Q: What does MACE-MPA-0 (machine-learned potential) give for InO<sub>4</sub>ScZn (space group R3m)?
A: The shear modulus (Hill average) is 50.07 GPa, the Young's modulus (Hill average) is 133.6 GPa, the elastic constant C11 is 218.6 GPa, the elastic constant C12 is 130.8 GPa, the elastic constant C13 is 79.54 GPa and the elastic constant C33 is 204.5 GPa.

Task: estimate the SevenNet-l3i5 (machine-learned potential) result for Ni2GeSi (space group Pmn21).
Answer: shear modulus (Hill average) 45.74 GPa and Young's modulus (Hill average) 125.2 GPa

Q: What does PET-OMat-S (machine-learned potential) give for N<sub>3</sub>SiYZn (space group Cc)?
A: The shear modulus (Hill average) is 68.80 GPa, the Young's modulus (Hill average) is 179.2 GPa, the Poisson's ratio (Hill average) is 0.303, the longitudinal speed of sound in a polycrystal is 7.030 km/s, the transverse speed of sound in a polycrystal is 3.740 km/s and the elastic Debye temperature is 534.3 K.

Task: estimate the PET-OMat-S (machine-learned potential) result for SnGe2N4 (space group Imma).
Answer: shear modulus (Hill average) 135.3 GPa and Young's modulus (Hill average) 326.1 GPa

Task: estimate the DFT-PBEsol result for AuKNa<sub>2</sub>O (space group P4/mmm).
Answer: shear modulus (Hill average) 17.00 GPa, Young's modulus (Hill average) 42.56 GPa and highest zone-centre vibration of the computed cell 346.6 cm⁻¹

Task: estimate the rigid-ion Morse (force field) result for ordered Sn<sub>0.25</sub>Ge<sub>0.25</sub>Si<sub>0.5</sub>O<sub>2</sub> (space group P1).
Answer: shear modulus (Hill average) 18.60 GPa, Young's modulus (Hill average) 16.86 GPa and highest zone-centre vibration of the computed cell 1062 cm⁻¹

Q: What does MACE-MPA-0 (machine-learned potential) give for InBP2 (space group R3m)?
A: The shear modulus (Hill average) is 22.46 GPa, the Young's modulus (Hill average) is 61.01 GPa, the elastic constant C11 is 84.29 GPa, the elastic constant C12 is 42.13 GPa, the elastic constant C13 is 76.13 GPa and the elastic constant C33 is 180.0 GPa.

Q: What does SevenNet-0 (machine-learned potential) give for ordered Mg<sub>0.125</sub>Cd<sub>0.125</sub>Zn<sub>0.75</sub>O (space group Cm)?
A: The shear modulus (Hill average) is 36.42 GPa, the Young's modulus (Hill average) is 99.59 GPa, the highest zone-centre vibration of the computed cell is 520.6 cm⁻¹, the energy of mixing from CdZn3O4 and MgZn3O4 in the Cm structure is 3.583 meV/atom, the Poisson's ratio (Hill average) is 0.367 and the longitudinal speed of sound in a polycrystal is 5.730 km/s.

Task: estimate the PET-MAD-S 1.6 (machine-learned potential) result for F<sub>4</sub>PbSn (space group P4/mmm).
Answer: shear modulus (Hill average) 22.36 GPa, Young's modulus (Hill average) 61.11 GPa, Poisson's ratio (Hill average) 0.367, longitudinal speed of sound in a polycrystal 4.012 km/s, transverse speed of sound in a polycrystal 1.840 km/s and elastic Debye temperature 240.8 K

Task: estimate the MACE-MPA-0 (machine-learned potential) result for ordered GaP<sub>0.8</sub>Sb<sub>0.2</sub> (space group Imm2).
Answer: shear modulus (Hill average) 39.45 GPa and Young's modulus (Hill average) 100.2 GPa

Q: What does revPBE give for C<sub>3</sub>Ge<sub>5</sub> (space group P-43m) (remark: doubtful)?
A: The shear modulus (Hill average) is 87.84 GPa, the Young's modulus (Hill average) is 210.3 GPa, the elastic constant C11 is 208.9 GPa, the elastic constant C12 is 69.16 GPa, the elastic constant C44 is 102.4 GPa and the Poisson's ratio (Hill average) is 0.197.

Task: estimate the MACE-MPA-0+D3(BJ) (machine-learned potential) result for Mo<sub>3</sub>S<sub>4</sub>Se<sub>2</sub> (space group Cm).
Answer: shear modulus (Hill average) 48.07 GPa, Young's modulus (Hill average) 120.4 GPa and Poisson's ratio (Hill average) 0.253

Task: estimate the SevenNet-0 (machine-learned potential) result for ordered Sc<sub>0.5</sub>In<sub>0.5</sub>N (space group Pmmn).
Answer: shear modulus (Hill average) 80.40 GPa, Young's modulus (Hill average) 207.6 GPa, Poisson's ratio (Hill average) 0.291, longitudinal speed of sound in a polycrystal 6.544 km/s, transverse speed of sound in a polycrystal 3.554 km/s and elastic Debye temperature 512.2 K

Q: What does SevenNet-0 (machine-learned potential) give for ordered MgGa<sub>0.5</sub>Al<sub>1.5</sub>O<sub>4</sub> (space group R-3m)?
A: The shear modulus (Hill average) is 83.00 GPa, the Young's modulus (Hill average) is 215.0 GPa, the elastic constant C11 is 311.9 GPa, the elastic constant C12 is 115.6 GPa, the elastic constant C13 is 95.96 GPa and the elastic constant C33 is 336.8 GPa.

Q: What does DFT-PBE give for NaAgLi2Se2 (space group P-4m2)?
A: The shear modulus (Hill average) is 13.86 GPa, the Young's modulus (Hill average) is 36.84 GPa and the energy of mixing from NaLiSe and AgLiSe in the F-43m structure is 7.870 meV/atom.

Task: estimate the PET-OMAD-S (machine-learned potential) result for Ga5N2P2As (space group R3m).
Answer: shear modulus (Hill average) 47.44 GPa, Young's modulus (Hill average) 122.3 GPa, elastic constant C11 156.1 GPa, elastic constant C12 67.13 GPa, elastic constant C13 53.65 GPa and elastic constant C33 211.9 GPa

Task: estimate the rigid-ion Morse (force field) result for ordered Ba<sub>0.5</sub>Sr<sub>0.5</sub>ZrO<sub>3</sub> (space group I-42m).
Answer: shear modulus (Hill average) 97.78 GPa, Young's modulus (Hill average) 243.2 GPa, elastic constant C11 252.6 GPa, elastic constant C12 99.50 GPa, elastic constant C13 87.89 GPa and elastic constant C33 387.4 GPa

Q: What does DFT-PBE give for AsCd<sub>2</sub>Cl (space group P3m1) (remark: doubtful)?
A: The shear modulus (Hill average) is 5.47 GPa, the Young's modulus (Hill average) is 15.25 GPa, the elastic constant C11 is 48.58 GPa, the elastic constant C12 is 41.11 GPa, the elastic constant C13 is 11.54 GPa and the elastic constant C33 is 23.73 GPa.

Task: estimate the PET-OMat-S (machine-learned potential) result for NiCuAl (space group P3m1).
Answer: shear modulus (Hill average) 52.13 GPa, Young's modulus (Hill average) 138.4 GPa, elastic constant C11 200.2 GPa, elastic constant C12 98.80 GPa, elastic constant C13 83.28 GPa and elastic constant C33 278.4 GPa

Task: estimate the DFT-PBEsol result for Zn3STe2 (space group P3m1).
Answer: shear modulus (Hill average) 25.44 GPa, Young's modulus (Hill average) 66.36 GPa, elastic constant C11 91.15 GPa and elastic constant C12 41.01 GPa